Simulation summary

dielectric-dependent range-separated hybrid r²SCAN gives a vacancy of B beside O on N's site in free-standing monolayer h-BN a stable charge state at midgap Fermi level of 0.00 e, a most positive stable charge state of 0.00 e and a stable charge state, min. of -2 e.

dielectric-dependent range-separated hybrid r²SCAN gives substitutional Bi on the Mo site in freestanding 2H-MoTe₂ monolayer (remark: a charge is only barely stable) a stable charge state at midgap Fermi level of 0.00 e, a most positive stable charge state of 1 e and a stable charge state, min. of -2 e.